First-principles data

Formula, System, Method, Remark, "IIR per cell (in-plane, x + y) [km/mol]"
Q³ α-cristobalite SiO2(101) surface (4.9 SiOH nm⁻²), "band of the O-H stretch of OH bonded to Si (one mode per cell) at the reacting site after the step O-H* + Hf(OiPr)4 → O-Hf(OiPr)3* + iPrOH, cell covering 1.6 square nanometres", PBEsol, "not checked against measurements; another conformer than in r2SCAN+rVV10; the product may have lower forms; rough, from few k-points", 360